Computed values

We ran r2SCAN with spin–orbit coupling + Boltzmann transport with a constant relaxation time on L21 AlNbRu₂ (crystal structure from r2SCAN) (remark: the same calculation in r2SCAN missed its lab check on Hall coefficients for a constant mean free path; its Fermi surface is small, so slight doping could change this greatly; it has a gap, or nearly one, in some functional, so may be no metal) and found that its ordinary Hall coefficient R0 in the weak-field limit at 295 K (negative for electron-like carriers) is -48.6 ×10⁻¹⁰ m³/C.

We ran HSE06 + Boltzmann transport with a constant relaxation time on V₃Ta₂Si in P6₃/mmc, no. 194 (crystal structure from r2SCAN) (remark: the same calculation in r2SCAN missed its lab check on Hall coefficients for a constant mean free path) and found that its ordinary RH at 295 K (H ∥ a, low-field limit, negative if electron-like) is 6.29 ×10⁻¹⁰ m³/C, its 295 K low-field ordinary Hall coefficient (B along c, electrons negative, holes positive) is -2.16 ×10⁻¹⁰ m³/C and its direction-averaged initial slope dρ_H/dB of the ordinary Hall resistivity at 295 K (negative if electron-like) is 3.48 ×10⁻¹⁰ m³/C.

We ran LAK + Boltzmann transport with a constant mean free path on CaCu2P2 in I4/mmm (r2SCAN structure) (remark: the same calculation in r2SCAN missed its lab check; the mean Hall coefficient's sign depends on the scattering that is assumed) and found that its ordinary RH at 295 K (H ∥ a, low-field limit, negative if electron-like) is -0.760 ×10⁻¹⁰ m³/C, its 295 K low-field ordinary Hall coefficient (B along c, electrons negative, holes positive) is -11.0 ×10⁻¹⁰ m³/C and its direction-averaged initial slope dρ_H/dB of the ordinary Hall resistivity at 295 K (negative if electron-like) is -4.17 ×10⁻¹⁰ m³/C.

When YPd2Ge in Pnma (r2SCAN structure, axes c < b < a) is calculated with r2SCAN with spin–orbit coupling + Boltzmann transport with a constant relaxation time (remark: the same calculation in r2SCAN missed its lab check on Hall coefficients for a constant mean free path; so anisotropic that a polycrystal's value can lie far from the mean), the ordinary RH at 295 K (H ∥ a, low-field limit, negative if electron-like) is -12.8 ×10⁻¹⁰ m³/C, the ordinary low-field Hall coefficient RH for B ∥ b at 295 K (negative for electrons) is 3.48 ×10⁻¹⁰ m³/C, the 295 K low-field ordinary Hall coefficient (B along c, electrons negative, holes positive) is -9.82 ×10⁻¹⁰ m³/C and the direction-averaged initial slope dρ_H/dB of the ordinary Hall resistivity at 295 K (negative if electron-like) is -6.39 ×10⁻¹⁰ m³/C.

When Rh₆ScP₄ in P6̄, no. 174 (crystal structure from r2SCAN) is calculated with HSE06 + Boltzmann transport with a constant relaxation time (remark: the same calculation in r2SCAN missed its lab check on Hall coefficients for a constant mean free path; so anisotropic that a polycrystal's value can lie far from the mean), the ordinary RH at 295 K (H ∥ a, low-field limit, negative if electron-like) is -2.56 ×10⁻¹⁰ m³/C, the 295 K low-field ordinary Hall coefficient (B along c, electrons negative, holes positive) is -8.44 ×10⁻¹⁰ m³/C and the direction-averaged initial slope dρ_H/dB of the ordinary Hall resistivity at 295 K (negative if electron-like) is -4.52 ×10⁻¹⁰ m³/C.

We ran HSE06 + Boltzmann transport with a constant relaxation time on hafnium triiodide (HfI₃) in P6₃/mcm, no. 193 (crystal structure from r2SCAN) (remark: the same calculation in r2SCAN missed its lab check on Hall coefficients for a constant mean free path; without dispersion, so weakly bound layers or chains may lie too far apart; this method found a gap on its coarse mesh, which may be false; so anisotropic that a polycrystal's value can lie far from the mean; numerically unsure, as it hardly conducts in one direction) and found that its ordinary RH at 295 K (H ∥ a, low-field limit, negative if electron-like) is 9.34 ×10⁻¹⁰ m³/C, its 295 K low-field ordinary Hall coefficient (B along c, electrons negative, holes positive) is -597 ×10⁻¹⁰ m³/C and its direction-averaged initial slope dρ_H/dB of the ordinary Hall resistivity at 295 K (negative if electron-like) is -193 ×10⁻¹⁰ m³/C.

We ran PBEsol + Boltzmann transport with a constant relaxation time on PdLa in Cmcm, no. 63 (r²SCAN meta-GGA geometry, axes labelled b, c, a from longest to shortest) (remark: the same calculation in r2SCAN missed its lab check on Hall coefficients for a constant mean free path) and found that its ordinary RH at 295 K (H ∥ a, low-field limit, negative if electron-like) is -1.26 ×10⁻¹⁰ m³/C, its ordinary low-field Hall coefficient RH for B ∥ b at 295 K (negative for electrons) is 0.709 ×10⁻¹⁰ m³/C, its 295 K low-field ordinary Hall coefficient (B along c, electrons negative, holes positive) is -0.405 ×10⁻¹⁰ m³/C and its direction-averaged initial slope dρ_H/dB of the ordinary Hall resistivity at 295 K (negative if electron-like) is -0.318 ×10⁻¹⁰ m³/C.

When Sn₃Zr₅Si in P6₃/mcm, no. 193 (crystal structure from r2SCAN) is calculated with r2SCAN with spin–orbit coupling + Boltzmann transport with a constant relaxation time (remark: the same calculation in r2SCAN missed its lab check on Hall coefficients for a constant mean free path; so anisotropic that a polycrystal's value can lie far from the mean), the ordinary RH at 295 K (H ∥ a, low-field limit, negative if electron-like) is -2.48 ×10⁻¹⁰ m³/C, the 295 K low-field ordinary Hall coefficient (B along c, electrons negative, holes positive) is -1.31 ×10⁻¹⁰ m³/C and the direction-averaged initial slope dρ_H/dB of the ordinary Hall resistivity at 295 K (negative if electron-like) is -2.09 ×10⁻¹⁰ m³/C.

We ran HSE06 + Boltzmann transport with a constant mean free path on LaPt in Cmcm (r2SCAN structure, axes a < c < b) (remark: the same calculation in r2SCAN missed its lab check) and found that its ordinary RH at 295 K (H ∥ a, low-field limit, negative if electron-like) is -1.20 ×10⁻¹⁰ m³/C, its ordinary low-field Hall coefficient RH for B ∥ b at 295 K (negative for electrons) is -0.273 ×10⁻¹⁰ m³/C, its 295 K low-field ordinary Hall coefficient (B along c, electrons negative, holes positive) is -0.233 ×10⁻¹⁰ m³/C and its direction-averaged initial slope dρ_H/dB of the ordinary Hall resistivity at 295 K (negative if electron-like) is -0.569 ×10⁻¹⁰ m³/C.

We ran HSE06 + Boltzmann transport with a constant relaxation time on IrGe4 in P3121 (r2SCAN structure) (remark: the same calculation in r2SCAN missed its lab check on Hall coefficients for a constant mean free path; so anisotropic that a polycrystal's value can lie far from the mean) and found that its ordinary RH at 295 K (H ∥ a, low-field limit, negative if electron-like) is 11.7 ×10⁻¹⁰ m³/C, its 295 K low-field ordinary Hall coefficient (B along c, electrons negative, holes positive) is 35.8 ×10⁻¹⁰ m³/C and its direction-averaged initial slope dρ_H/dB of the ordinary Hall resistivity at 295 K (negative if electron-like) is 19.7 ×10⁻¹⁰ m³/C.

When In₂RhLa in Cmcm, no. 63 (r²SCAN meta-GGA geometry, axes labelled b, c, a from longest to shortest) is calculated with r2SCAN with spin–orbit coupling + Boltzmann transport with a constant relaxation time (remark: the same calculation in r2SCAN missed its lab check on Hall coefficients for a constant mean free path), the ordinary RH at 295 K (H ∥ a, low-field limit, negative if electron-like) is -1.56 ×10⁻¹⁰ m³/C, the ordinary low-field Hall coefficient RH for B ∥ b at 295 K (negative for electrons) is 7.74 ×10⁻¹⁰ m³/C, the 295 K low-field ordinary Hall coefficient (B along c, electrons negative, holes positive) is 1.45 ×10⁻¹⁰ m³/C and the direction-averaged initial slope dρ_H/dB of the ordinary Hall resistivity at 295 K (negative if electron-like) is 2.54 ×10⁻¹⁰ m³/C.

We ran r2SCAN with spin–orbit coupling + Boltzmann transport with a constant mean free path on AlCuPt₂ in P4/mmm, no. 123 (crystal structure from r2SCAN) (remark: the same calculation in r2SCAN missed its lab check) and found that its ordinary RH at 295 K (H ∥ a, low-field limit, negative if electron-like) is 3.63 ×10⁻¹⁰ m³/C, its 295 K low-field ordinary Hall coefficient (B along c, electrons negative, holes positive) is 9.41 ×10⁻¹⁰ m³/C and its direction-averaged initial slope dρ_H/dB of the ordinary Hall resistivity at 295 K (negative if electron-like) is 5.56 ×10⁻¹⁰ m³/C.

We ran r2SCAN + Boltzmann transport with a constant mean free path on Tl₂Li₅ in R3̄m, no. 166 (crystal structure from r2SCAN) (remark: this method missed its lab check; a component's sign depends on the scattering that is assumed) and found that its ordinary RH at 295 K (H ∥ a, low-field limit, negative if electron-like) is 1.06 ×10⁻¹⁰ m³/C, its 295 K low-field ordinary Hall coefficient (B along c, electrons negative, holes positive) is 1.07 ×10⁻¹⁰ m³/C and its direction-averaged initial slope dρ_H/dB of the ordinary Hall resistivity at 295 K (negative if electron-like) is 1.06 ×10⁻¹⁰ m³/C.

We ran HSE06 + Boltzmann transport with a constant mean free path on HfNi4P2 in P42/mnm (r2SCAN structure) (remark: the same calculation in r2SCAN missed its lab check) and found that its ordinary RH at 295 K (H ∥ a, low-field limit, negative if electron-like) is 0.756 ×10⁻¹⁰ m³/C, its 295 K low-field ordinary Hall coefficient (B along c, electrons negative, holes positive) is 2.21 ×10⁻¹⁰ m³/C and its direction-averaged initial slope dρ_H/dB of the ordinary Hall resistivity at 295 K (negative if electron-like) is 1.24 ×10⁻¹⁰ m³/C.

When SnCu₃ in P6₃/mmc, no. 194 (crystal structure from r2SCAN) is calculated with LAK + Boltzmann transport with a constant mean free path (remark: the same calculation in r2SCAN missed its lab check), the ordinary RH at 295 K (H ∥ a, low-field limit, negative if electron-like) is 1.54 ×10⁻¹⁰ m³/C, the 295 K low-field ordinary Hall coefficient (B along c, electrons negative, holes positive) is 1.91 ×10⁻¹⁰ m³/C and the direction-averaged initial slope dρ_H/dB of the ordinary Hall resistivity at 295 K (negative if electron-like) is 1.66 ×10⁻¹⁰ m³/C.

We ran LAK + Boltzmann transport with a constant relaxation time on Pb₅Sc₆ in Ibam, no. 72 (r2SCAN-relaxed structure, c < a < b) (remark: the same calculation in r2SCAN missed its lab check on Hall coefficients for a constant mean free path; a component's sign depends on the scattering that is assumed) and found that its ordinary RH at 295 K (H ∥ a, low-field limit, negative if electron-like) is 15.4 ×10⁻¹⁰ m³/C, its ordinary low-field Hall coefficient RH for B ∥ b at 295 K (negative for electrons) is 8.54 ×10⁻¹⁰ m³/C, its 295 K low-field ordinary Hall coefficient (B along c, electrons negative, holes positive) is 2.51 ×10⁻¹⁰ m³/C and its direction-averaged initial slope dρ_H/dB of the ordinary Hall resistivity at 295 K (negative if electron-like) is 8.81 ×10⁻¹⁰ m³/C.

We ran PBEsol + Boltzmann transport with a constant relaxation time on Sn₄As₃ in R3̄m, no. 166 (crystal structure from r2SCAN) (remark: the same calculation in r2SCAN missed its lab check on Hall coefficients for a constant mean free path; without dispersion, so weakly bound layers or chains may lie too far apart; the mean Hall coefficient's sign depends on the scattering that is assumed) and found that its ordinary RH at 295 K (H ∥ a, low-field limit, negative if electron-like) is -1.83 ×10⁻¹⁰ m³/C, its 295 K low-field ordinary Hall coefficient (B along c, electrons negative, holes positive) is -3.09 ×10⁻¹⁰ m³/C and its direction-averaged initial slope dρ_H/dB of the ordinary Hall resistivity at 295 K (negative if electron-like) is -2.25 ×10⁻¹⁰ m³/C.

When Sn₃Au₃K in Pmmn, no. 59 (crystal structure from r²SCAN, cell edges a, b, c in order of increasing length) is calculated with LAK + Boltzmann transport with a constant mean free path (remark: the same calculation in r2SCAN missed its lab check), the ordinary RH at 295 K (H ∥ a, low-field limit, negative if electron-like) is 0.499 ×10⁻¹⁰ m³/C, the ordinary low-field Hall coefficient RH for B ∥ b at 295 K (negative for electrons) is -3.18 ×10⁻¹⁰ m³/C, the 295 K low-field ordinary Hall coefficient (B along c, electrons negative, holes positive) is -1.20 ×10⁻¹⁰ m³/C and the direction-averaged initial slope dρ_H/dB of the ordinary Hall resistivity at 295 K (negative if electron-like) is -1.29 ×10⁻¹⁰ m³/C.

We ran HSE06 + Boltzmann transport with a constant relaxation time on Pt₅P₂ in C2/c, no. 15 (r2SCAN-optimized geometry with lattice parameters b < c < a) (remark: the same calculation in r2SCAN missed its lab check on Hall coefficients for a constant mean free path; a component's sign depends on the scattering that is assumed) and found that its direction-averaged initial slope dρ_H/dB of the ordinary Hall resistivity at 295 K (negative if electron-like) is 1.31 ×10⁻¹⁰ m³/C.

When LiGa in Fd-3m (r2SCAN structure) is calculated with LAK + Boltzmann transport with a constant mean free path (remark: the same calculation in r2SCAN missed its lab check; may not be converged), the ordinary Hall coefficient R0 in the weak-field limit at 295 K (negative for electron-like carriers) is 7.99 ×10⁻¹⁰ m³/C.

When SnLa in Cmcm, no. 63 (r2SCAN-relaxed structure, c < a < b) is calculated with r2SCAN + Boltzmann transport with a constant relaxation time (remark: this method missed its lab check on Hall coefficients for a constant mean free path; so anisotropic that a polycrystal's value can lie far from the mean), the ordinary RH at 295 K (H ∥ a, low-field limit, negative if electron-like) is 1.75 ×10⁻¹⁰ m³/C, the ordinary low-field Hall coefficient RH for B ∥ b at 295 K (negative for electrons) is 11.9 ×10⁻¹⁰ m³/C, the 295 K low-field ordinary Hall coefficient (B along c, electrons negative, holes positive) is 4.97 ×10⁻¹⁰ m³/C and the direction-averaged initial slope dρ_H/dB of the ordinary Hall resistivity at 295 K (negative if electron-like) is 6.21 ×10⁻¹⁰ m³/C.

When Bi₂Zr in Pnnm, no. 58 (r2SCAN-relaxed structure, c < a < b) is calculated with r2SCAN with spin–orbit coupling + Boltzmann transport with a constant mean free path (remark: the same calculation in r2SCAN missed its lab check; without dispersion, so weakly bound layers or chains may lie too far apart; the mean Hall coefficient's sign depends on the scattering that is assumed; so anisotropic that a polycrystal's value can lie far from the mean), the ordinary RH at 295 K (H ∥ a, low-field limit, negative if electron-like) is 29.8 ×10⁻¹⁰ m³/C, the ordinary low-field Hall coefficient RH for B ∥ b at 295 K (negative for electrons) is -34.2 ×10⁻¹⁰ m³/C, the 295 K low-field ordinary Hall coefficient (B along c, electrons negative, holes positive) is -37.4 ×10⁻¹⁰ m³/C and the direction-averaged initial slope dρ_H/dB of the ordinary Hall resistivity at 295 K (negative if electron-like) is -13.9 ×10⁻¹⁰ m³/C.

When Ga₄NiLu in Cmcm, no. 63 (r²SCAN meta-GGA geometry, axes labelled b, c, a from longest to shortest) is calculated with PBEsol + Boltzmann transport with a constant mean free path (remark: the same calculation in r2SCAN missed its lab check; so anisotropic that a polycrystal's value can lie far from the mean), the ordinary RH at 295 K (H ∥ a, low-field limit, negative if electron-like) is 1.13 ×10⁻¹⁰ m³/C, the ordinary low-field Hall coefficient RH for B ∥ b at 295 K (negative for electrons) is 3.69 ×10⁻¹⁰ m³/C, the 295 K low-field ordinary Hall coefficient (B along c, electrons negative, holes positive) is 2.89 ×10⁻¹⁰ m³/C and the direction-averaged initial slope dρ_H/dB of the ordinary Hall resistivity at 295 K (negative if electron-like) is 2.57 ×10⁻¹⁰ m³/C.

We ran HSE06 + Boltzmann transport with a constant relaxation time on PdBa in Cmcm, no. 63 (r²SCAN meta-GGA geometry, axes labelled b, c, a from longest to shortest) (remark: the same calculation in r2SCAN missed its lab check on Hall coefficients for a constant mean free path; this method found a gap on its coarse mesh, which may be false; the mean Hall coefficient's sign depends on the scattering that is assumed; so anisotropic that a polycrystal's value can lie far from the mean) and found that its ordinary RH at 295 K (H ∥ a, low-field limit, negative if electron-like) is 44.3 ×10⁻¹⁰ m³/C, its ordinary low-field Hall coefficient RH for B ∥ b at 295 K (negative for electrons) is 11.3 ×10⁻¹⁰ m³/C, its 295 K low-field ordinary Hall coefficient (B along c, electrons negative, holes positive) is -121 ×10⁻¹⁰ m³/C and its direction-averaged initial slope dρ_H/dB of the ordinary Hall resistivity at 295 K (negative if electron-like) is -22.0 ×10⁻¹⁰ m³/C.

We ran LAK + Boltzmann transport with a constant mean free path on ZrLiSe₂ in P3̄m1, no. 164 (crystal structure from r2SCAN) (remark: the same calculation in r2SCAN missed its lab check; the lattice has imaginary phonons at 295 K in one or more functionals; so anisotropic that a polycrystal's value can lie far from the mean) and found that its ordinary RH at 295 K (H ∥ a, low-field limit, negative if electron-like) is -2.18 ×10⁻¹⁰ m³/C, its 295 K low-field ordinary Hall coefficient (B along c, electrons negative, holes positive) is -3.92 ×10⁻¹⁰ m³/C and its direction-averaged initial slope dρ_H/dB of the ordinary Hall resistivity at 295 K (negative if electron-like) is -2.76 ×10⁻¹⁰ m³/C.

When CdMg₃ in P6₃/mmc, no. 194 (crystal structure from r2SCAN) is calculated with r2SCAN + Boltzmann transport with a constant mean free path (remark: this method missed its lab check; the bands' parts of the mean Hall coefficient nearly cancel, so unequal scattering could change even its sign), the ordinary RH at 295 K (H ∥ a, low-field limit, negative if electron-like) is 2.05 ×10⁻¹⁰ m³/C, the 295 K low-field ordinary Hall coefficient (B along c, electrons negative, holes positive) is 2.60 ×10⁻¹⁰ m³/C and the direction-averaged initial slope dρ_H/dB of the ordinary Hall resistivity at 295 K (negative if electron-like) is 2.23 ×10⁻¹⁰ m³/C.

We ran r2SCAN + Boltzmann transport with a constant mean free path on Zr₃O in P6₃22, no. 182 (crystal structure from r2SCAN) (remark: this method missed its lab check; a component's sign depends on the scattering that is assumed; so anisotropic that a polycrystal's value can lie far from the mean) and found that its ordinary RH at 295 K (H ∥ a, low-field limit, negative if electron-like) is -2.04 ×10⁻¹⁰ m³/C, its 295 K low-field ordinary Hall coefficient (B along c, electrons negative, holes positive) is 11.1 ×10⁻¹⁰ m³/C and its direction-averaged initial slope dρ_H/dB of the ordinary Hall resistivity at 295 K (negative if electron-like) is 2.33 ×10⁻¹⁰ m³/C.

We ran LAK + Boltzmann transport with a constant mean free path on In₆Au₄K in P6̄m2, no. 187 (crystal structure from r2SCAN) (remark: the same calculation in r2SCAN missed its lab check) and found that its ordinary RH at 295 K (H ∥ a, low-field limit, negative if electron-like) is 1.65 ×10⁻¹⁰ m³/C, its 295 K low-field ordinary Hall coefficient (B along c, electrons negative, holes positive) is 6.39 ×10⁻¹⁰ m³/C and its direction-averaged initial slope dρ_H/dB of the ordinary Hall resistivity at 295 K (negative if electron-like) is 3.23 ×10⁻¹⁰ m³/C.

We ran PBEsol + Boltzmann transport with electron-phonon scattering on NiAs-type rhodium monotelluride (remark: the same calculation in r2SCAN missed its lab check on Hall coefficients for a constant mean free path) and found that its ordinary RH at 295 K (H ∥ a, low-field limit, negative if electron-like) is 0.585 ×10⁻¹⁰ m³/C, its 295 K low-field ordinary Hall coefficient (B along c, electrons negative, holes positive) is -0.580 ×10⁻¹⁰ m³/C, its direction-averaged initial slope dρ_H/dB of the ordinary Hall resistivity at 295 K (negative if electron-like) is 0.197 ×10⁻¹⁰ m³/C and its 295 K Hall mobility calculated from directional means (phonon scattering only) is 0.94 cm² V⁻¹ s⁻¹.

When SnCuLi₂ in F4̄3m, no. 216 is calculated with r2SCAN + Boltzmann transport with electron-phonon scattering (remark: this method missed its lab check on Hall coefficients for a constant mean free path), the ordinary Hall coefficient R0 in the weak-field limit at 295 K (negative for electron-like carriers) is 2.01 ×10⁻¹⁰ m³/C and the phonon-limited μH(295 K) is 27 cm² V⁻¹ s⁻¹.

When MoZrP in P6̄2m, no. 189 (crystal structure from r2SCAN) is calculated with HSE06 + Boltzmann transport with a constant mean free path (remark: the same calculation in r2SCAN missed its lab check; the mean Hall coefficient's sign depends on the scattering that is assumed; so anisotropic that a polycrystal's value can lie far from the mean), the ordinary RH at 295 K (H ∥ a, low-field limit, negative if electron-like) is 4.58 ×10⁻¹⁰ m³/C, the 295 K low-field ordinary Hall coefficient (B along c, electrons negative, holes positive) is -7.92 ×10⁻¹⁰ m³/C and the direction-averaged initial slope dρ_H/dB of the ordinary Hall resistivity at 295 K (negative if electron-like) is 0.410 ×10⁻¹⁰ m³/C.

When A15 Mo3Pt in Pm-3n (r2SCAN structure) is calculated with PBEsol + Boltzmann transport with a constant mean free path (remark: the same calculation in r2SCAN missed its lab check; the lattice has imaginary phonons at 295 K in one or more functionals), the ordinary Hall coefficient R0 in the weak-field limit at 295 K (negative for electron-like carriers) is -0.392 ×10⁻¹⁰ m³/C.